Calculated properties

Task: estimate the r²SCAN+rVV10 result for a (101̄4)-oriented surface of Ir1 Na1 S2 (R3̄m, No. 166).
Answer: γ_surf 0.88 J/m^2

Task: estimate the r2SCAN meta-GGA result for a (101)-oriented surface of Cu1 Nb2 O6 (P2₁/c, No. 14).
Answer: γ_surf 0.75 J/m^2